Simulation summary

Si on C's site near the interface of nitrided SiO2 on the polar faces of 4H-SiC, 3.8 Å into the 4H-SiC from interface 1, the Si face, (0001), of 4H-SiC against nitrided SiO2, at a site bonded to 4 Si by DFT-HSE06 (remark: one site in one model) → M_tot (spin) for charge state +1 1 μ_B, shortest bond distance from the Si atom, to a neighboring Si, charge state +1 2.178 Å, partial charge of the silicon atom from intrinsic atomic orbitals, charge state +1 -0.11 e, largest Hirshfeld atomic magnetic moment, on Si, in charge state +1 0.22 μ_B